Calculated properties

crystal; symmetry; system; functional; density of states within about 0.4 eV of the Fermi level [states/eV per atom]
ThPt4Ge12; Im-3; -; r2SCAN+SOC; 0.433
Ba2Zr6O13; C2/m; -; mBEEF; 0.120
tetragonal PdCuZnAl; No. 99; -; HSE06; 0.218
cubic Sc6In2O; No. 225; Cd atom occupying an In lattice site, 1 in 8; HSE06; 0.822